## KNdTe2 [R-3m, rhombohedral]
PBEsol results
remark: doubtful: the run may have ended in a false, metastable or unconverged electronic or spin state
formation energy: -1.33 eV per atom

## Ga3AlAs4 [Pm, monoclinic]
PET-OMat-S (machine-learned potential) results
formation energy: -0.36 eV per atom

## NbMoRuC [P-6m2, hexagonal]
r2SCAN results
formation energy: -0.20 eV per atom

## strontium carbonate [P21/m, monoclinic]
r2SCAN results
formation energy: -2.47 eV per atom
measured: SrCO3 (strontianite, Pnma): formation enthalpy -1218.7 kJ/mol (298 K)